{"formula": "Ti3Hf2C2N3", "sg": "Imm2", "case": "neutral N-site vacancy (V(N)) (site 2 of 3), simulation box of 50 atoms", "xc": "r2SCAN", "density of states N(E) averaged over approximately E_F ± 0.4 eV [states/eV per atom]": 0.329}
{"formula": "Cd2Zn3TeSSe3", "sg": "Pm", "xc": "HSE06", "remark": "doubtful: it includes the strain energy of another functional's geometry", "alloy formation enthalpy from the R3m parent compounds Cd2Zn3S2Se3 and Cd2Zn3Te2Se3 [meV/atom]": 3.420}
{"formula": "Ta8Pd", "sg": "I4/mmm", "case": "(100) face, 4.8 Å thick film", "xc": "PBEsol", "vacuum work function [eV]": 3.85}
{"formula": "SrAg2S2", "sg": "P-3m1", "case": "(0001) face, 13.8 Å thick film", "xc": "LDA", "remark": "doubtful: it includes the strain energy of another functional's geometry", "surface energy [J m⁻²]": 0.47}
{"formula": "Cu5CoPt2Ni6", "sg": "Cm", "xc": "PET-OMat-S (machine-learned potential)", "compression modulus [GPa]": 179}
{"formula": "RuRh3", "sg": "I4/mmm", "xc": "PET-OMAD-S (machine-learned potential)", "arithmetic mean of the Voigt and Reuss shear moduli [GPa]": 187.2, "Young's modulus (Voigt–Reuss–Hill average) [GPa]": 461.6, "C11 [GPa]": 498.8, "C12 [GPa]": 181.6, "C13 [GPa]": 185.4, "C33 [GPa]": 489.5}
{"formula": "RuI3 (ruthenium(III) iodide)", "sg": "P6_3/mcm", "case": "neutral I-on-Ru antisite defect (I(Ru)), 24-atom simulation cell, I-rich chemical potentials", "xc": "vdW-DF-cx", "remark": "doubtful: it includes the strain energy of another functional's geometry", "formation energy [eV]": -1.16}
{"formula": "ilmenite-type zinc metatitanate", "sg": "R-3", "case": "Ti-site Ag (Ag(Ti)), site fraction 1/8", "xc": "HSE06", "remark": "doubtful: the run may have ended in a false, metastable or unconverged electronic or spin state", "substitution energy E_sub [eV]": 12.76}
{"formula": "Sc2PBi", "sg": "R3m", "case": "(11-20) face, 7.4 Å thick film", "xc": "HSE06", "remark": "doubtful", "vacuum work function [eV]": 3.91}
{"formula": "NbW3Mo2", "sg": "P4/mmm", "case": "(110) surface, 8.9 Å film", "xc": "PBEsol", "surface energy [J m⁻²]": 3.22}
{"formula": "SnWO5", "sg": "C2", "case": "Sn-site Bi (Bi(Sn)), site fraction 1/4", "xc": "GAM", "remark": "doubtful: it includes the strain energy of another functional's geometry", "substitution energy E_sub [eV]": 2.34}
{"formula": "orthorhombic CsO4I", "sg": "Pnma", "case": "(001) face, 21.6 Å thick film", "xc": "r²SCAN+rVV10", "surface energy [J m⁻²]": 0.20}